monosodium phosphoramidate (P6$_{3}$) was studied in DFT-r2SCAN, where its density equals 2.31 g/cm³, its energy above competing phases equals -19 meV/atom and its cohesive energy equals 4.29 eV/atom.
CuSeS (Pmn2$_{1}$) was studied in r²SCAN, from the optical spectrum, where its plasma energy of the free electrons equals 4.66 eV.
sodium peroxide (P4$_{2}$/mnm) was studied in r²SCAN+rVV10, where its static permittivity equals 4.0.
the Ti-Ir compound Ti$_{2}$Ir (I4/mmm) was studied in anisotropic Eliashberg theory in PBEsol, where its superconducting temperature by anisotropic Eliashberg theory equals 0.0 K.